DFT results

When the zirconium titanate (001) surface in P2_1, #4 (10.3 Å thick) is calculated with vdW-DF-C09, the ionisation energy is 4.2 eV.
We ran SevenNet-0 (machine-learned potential) on VNbS4 in Cmmm, #65 and found that its average volume per atom is 19 Å³/atom.
When an ultrathin sheet of Ta3Br8 in P-3m1, #164 (thickness of 2 layers) is calculated with PBE+D3(BJ), the mean nearest-neighbor separation is 2.627 Å, the thickness between the outermost atoms is 10.67 Å and the mean interlayer distance is 6.560 Å.
When Ba2SrZr2SnO9 in Cmmm, #65 is calculated with MACE-MPA-0 (machine-learned potential), the θD from elastic constants is 468.4 K.
We ran vdW-DF-cx on CuInSnO4 in Imma, #74 (remark: doubtful: it includes the strain energy of another functional's geometry) and found that its ΔEf is -1.3 eV atom⁻¹.
When Ga substituting for Si (next to 3 Mo, 5 Si, 1 Ta and 1 Ti) in TiTaMo2Si8 in C222 (12.5% Ga) is calculated with PBEsol, the N(E) within ~0.4 eV of EF is 0.391 states/eV per atom.
We ran WC on the orthorhombic silver indium sulfide (010) surface (12.3 Å thick) (remark: doubtful: it includes the strain energy of another functional's geometry) and found that its E_surf is 0.4 J m⁻².
We ran PBEsol on the (100) surface of Ga2NAs in Pmn21 (3.6 Å film) and found that its ionisation energy is 5.5 eV.